{"formula": "Pb8Ti8O23", "sg": "Pm", "xc": "r2SCAN+U", "shear modulus G [GPa]": 37, "elastic modulus (E) [GPa]": 93}